Si(100)-(2×1), with one H on each dimer atom, etch step I(g) → I (on its neighbour Si and a further Si), with the surface's Si-Si parted (the first reaction of I• near the Si-Si back bond of (*Si)2(*SiH)SiI), 1.18 nm² cell by r2SCAN+rVV10 (remark: the saddle may be that of another motion; without the halogen atom's spin-orbit coupling) -> ΔZPE of the transition state relative to the separated reactants -0.01 eV
La2Si2O7 in the amorphous state, reaction Si-O + H2 → Si-H + H-O of one molecule with one Si-O bond, at one 1.63 Å bond picked for a low transition state, with the attacked Si bonded to 4 O, and the leaving O to 1 Si and 2 La at angles of 99° and 124° to the bond by r2SCAN+rVV10 (remark: a learned potential made the glass; other bonds change too; the highest of 2 saddles; rough, as the saddle's unstable mode wasn't resolved; includes a lasting rearrangement of the glass; a higher saddle may lie on the way) -> zero-point energy correction to the transition-state energy relative to the free gas and the empty glass 0.17 eV
HfSiO4 in the amorphous state, reaction Si-O + CH3OH → Si-OCH3 + H-O of one molecule with one Si-O bond, at one 1.59 Å bond picked for a low product, with the attacked Si bonded to 4 O, and the leaving O to 1 Si and 1 Hf at an angle of 103° to the bond by r2SCAN+rVV10 (remark: a learned potential made the glass; leaves out any barrier to the bond's final parting) -> zero-point energy correction to the transition-state energy relative to the free gas and the empty glass 0.01 eV
amorphous La2Hf2O7, reaction Hf-O + NH3 → Hf-NH2 + H-O of one molecule with one Hf-O bond, at one 2.02 Å bond picked as typical, with the attacked Hf bonded to 6 O, and the leaving O to 2 Hf and 1 La at angles of 104° and 138° to the bond by r2SCAN+rVV10 (remark: a learned potential made the glass; other bonds change too; the attacked bond doesn't fully break) -> zero-point energy correction to the transition-state energy relative to the free gas and the empty glass 0.00 eV, ZPE(products) − ZPE(free reactant molecule) − ZPE(empty glass) 0.11 eV
silicon-rich amorphous SiN:H network in which H makes up 13% of the atoms (Si52N56H16 cell), reaction Si-Si + HCl → Si-Cl + H-Si of one molecule with one Si-Si bond, at one 2.41 Å bond picked as typical, with the attacked Si bonded to 1 H, 2 N and 1 Si, and the leaving Si to 3 N and 1 Si at angles of 107°, 110° and 111° to the bond by r2SCAN+rVV10 (remark: the glass is a bond-switching model; other bonds change too) -> zero-point energy correction to the transition-state energy relative to the free gas and the empty glass 0.01 eV
GeS2 in the amorphous state, reaction S-S + H2 → S-H + H-S of one molecule with one S-S bond, at one 2.05 Å bond picked for a low transition state and as typical, with the attacked S bonded to 1 S and 1 Ge, and the leaving S to 1 S and 1 Ge at an angle of 100° to the bond by r2SCAN+rVV10 (remark: a learned potential made the glass; other bonds change too; includes a lasting rearrangement of the glass) -> zero-point energy correction to the transition-state energy relative to the free gas and the empty glass 0.08 eV
SnO2 in the amorphous state, reaction Sn-O + H2 → Sn-H + H-O of one molecule with one Sn-O bond, at one 1.93 Å bond picked for a low transition state and for a low product, with the attacked Sn bonded to 5 O, and the leaving O to 2 Sn at an angle of 128° to the bond by r2SCAN+rVV10 (remark: a learned potential made the glass; reducing the cations instead may be far more favourable; the attacked bond doesn't fully break) -> zero-point energy correction to the transition-state energy relative to the free gas and the empty glass 0.08 eV, ZPE(products) − ZPE(free reactant molecule) − ZPE(empty glass) 0.21 eV
HfAl2O5 in the amorphous state, reaction Hf-O + H2 → Hf-H + H-O of one molecule with one Hf-O bond, at one 2.09 Å bond picked for a low transition state, with the attacked Hf bonded to 6 O, and the leaving O to 2 Al and 1 Hf at angles of 99° and 111° to the bond by r2SCAN+rVV10 (remark: a learned potential made the glass; other bonds change too; rough, as the saddle's unstable mode wasn't resolved; the attacked bond doesn't fully break) -> zero-point energy correction to the transition-state energy relative to the free gas and the empty glass 0.22 eV
low-cristobalite SiO2(101) carrying 4.9 single silanol (≡Si–OH) sites per nm², etch step (*O)3Si(CH3) + Cl(g) → (*O)3Si(CH2•) + HCl(g) (Cl• taking H), 1.63 nm² cell by r2SCAN+rVV10 (remark: without the halogen atom's spin-orbit coupling) -> ΔZPE (separated reactants → TS) -0.19 eV, ZPE correction to the reactant adsorption energy -0.09 eV, zero-point energy correction to the reaction energy from separated reactants to separated products -0.19 eV
Si32P4O74 supercell representing PSG with Si/P = 8, reaction P=O + H2 → P(H)-OH of one molecule with one P=O bond, at one 1.45 Å bond picked for a low product, with the attacked P bonded to 4 O, and the double bond's O to 1 P by r2SCAN+rVV10 (remark: the glass is a bond-switching model; other bonds change too; the highest of 2 saddles; rough, as the saddle's unstable mode wasn't resolved; a higher saddle may lie on the way) -> zero-point energy correction to the transition-state energy relative to the free gas and the empty glass 0.24 eV
WO3 in the amorphous state, reaction W-O + H2 → W-H + H-O of one molecule with one W-O bond, at one 2.02 Å bond picked as typical, with the attacked W bonded to 5 O, and the leaving O to 2 W at an angle of 170° to the bond by r2SCAN+rVV10 (remark: a learned potential made the glass; its cells are open ones, with large voids; reducing the cations instead may be far more favourable; rough, as the saddle's unstable mode wasn't resolved; the attacked bond doesn't fully break) -> zero-point energy correction to the transition-state energy relative to the free gas and the empty glass 0.16 eV
Nb2O5 in the amorphous state, reaction Nb-O + H2S → Nb-SH + H-O of one molecule with one Nb-O bond, at one 1.83 Å bond picked for a low product, with the attacked Nb bonded to 5 O, and the leaving O to 2 Nb at an angle of 109° to the bond by r2SCAN+rVV10 (remark: a learned potential made the glass; the attacked bond doesn't fully break) -> zero-point energy correction to the transition-state energy relative to the free gas and the empty glass 0.02 eV